We ran r2SCAN on BePb3S4 (space group P-43m, cubic) and found that its theoretical density is 5.461 g/cm³, its mean nearest-neighbor separation is 2.427 angstrom, its unit-cell parameter a is 6.134 angstrom and its average distance from Pb to its 4 nearest neighbors is 2.855 angstrom.